DFT-HSE06 gives Mn$_2$O$_3$ (C2/c, monoclinic) a magnetic moment of 0.0 μB/atom.

PBEsol+U+V (U and V by linear response) predicts that Fe4O5 (Cmcm) (element: Fe) has a largest moment of an atom by PBEsol+U+V of 3.86 μB.